First-principles data

GdPd3B (space group Pm-3m) by LDA+U => mean density of states in a window of roughly ±0.2 eV centred on EF 0.691 states/eV per atom, electron spin polarization in an energy window around EF -0.17 %
Pd4Cu2InGa (space group I4/mmm, No. 139) by HSE06 => mean density of states in a window of roughly ±0.2 eV centred on EF 0.196 states/eV per atom
SrMgAg2In2 (space group P-3m1, No. 164), (0001) biaxial strain, ε∥ = +1%, ε⊥ = 0 by PBEsol => mean density of states in a window of roughly ±0.2 eV centred on EF 0.434 states/eV per atom, avg. in-plane stress (+ = tension) 1.477 GPa
MoTiSSe3 (space group Pm, No. 6) by r2SCAN+rVV10 => mean density of states in a window of roughly ±0.2 eV centred on EF 0.552 states/eV per atom
Au4Ge (space group I4/m, No. 87), lattice parameters set to Au4Sn values by BEEF-vdW => mean density of states in a window of roughly ±0.2 eV centred on EF 0.423 states/eV per atom
V2MoTiN4 (space group P-6m2, No. 187) by HSE06 => mean density of states in a window of roughly ±0.2 eV centred on EF 0.377 states/eV per atom, GH 219.1 GPa, isotropic Young's modulus in the Voigt–Reuss–Hill (VRH) scheme 544.3 GPa, elastic modulus C11 580.1 GPa, elastic modulus C12 233.8 GPa, elastic modulus C13 184.5 GPa
zinc diarsenide (space group P-3m1, No. 164) by PBEsol+D3(BJ) => mean density of states in a window of roughly ±0.2 eV centred on EF 0.350 states/eV per atom, Fermi-surface average of vF 9.214 10⁵ m/s
NbPd2Al (space group P63/mmc, No. 194), lattice parameters set to HfPd2Al values by PBEsol => mean density of states in a window of roughly ±0.2 eV centred on EF 0.751 states/eV per atom
Nb5Mo4 (space group P-3m1, No. 164) by r²SCAN => mean density of states in a window of roughly ±0.2 eV centred on EF 0.622 states/eV per atom, GH 72.39 GPa, isotropic Young's modulus in the Voigt–Reuss–Hill (VRH) scheme 195.4 GPa, Poisson's ratio (Voigt–Reuss–Hill average) 0.350, polycrystalline P-wave velocity 5.800 km/s, aggregate shear-wave velocity VS 2.788 km/s
PdPtGe (space group P63mc), -2.4% biaxial strain in the (0001) plane by SCAN => mean density of states in a window of roughly ±0.2 eV centred on EF 0.305 states/eV per atom
Ca3BiO6 (space group R-3, No. 148) by OFR2 => mean density of states in a window of roughly ±0.2 eV centred on EF 1.275 states/eV per atom
Pt5Ag (space group P4/mmm, No. 123), (100) biaxial strain, ε = +0.8% by HLE17 => mean density of states in a window of roughly ±0.2 eV centred on EF 1.426 states/eV per atom
cesium hexafluoroiridate(IV) (space group Fm-3m, No. 225) by TM => mean density of states in a window of roughly ±0.2 eV centred on EF 0.907 states/eV per atom, electron spin polarization in an energy window around EF -99.81 %, maximum local spin moment 0.710 μ_B
TiCr3C2N2 (space group C2/m, No. 12) by PBEsol => mean density of states in a window of roughly ±0.2 eV centred on EF 0.448 states/eV per atom
MnCo2Zn3 (space group Cmmm, No. 65), (001) biaxial strain, ε∥ = +1%, ε⊥ = 0 by PBEsol => mean density of states in a window of roughly ±0.2 eV centred on EF 0.878 states/eV per atom, electron spin polarization in an energy window around EF -58.67 %, maximum local spin moment 2.955 μ_B, strain-induced change in total energy 2.423 meV/atom, avg. in-plane stress (+ = tension) 3.240 GPa
TbCuAs2 (space group P4/nmm, No. 129), (001) biaxial strain, ε = +1.5% by r²SCAN => mean density of states in a window of roughly ±0.2 eV centred on EF 1.231 states/eV per atom, electron spin polarization in an energy window around EF -76.64 %, maximum local spin moment 5.987 μ_B, strain-induced change in total energy 4.432 meV/atom, avg. in-plane stress (+ = tension) 2.496 GPa